First-principles data

strontium iron oxide Sr₂FeO₃ (space group Immm)
functional: HSE06
remark: doubtful
computed band gap Eg: 1.68 eV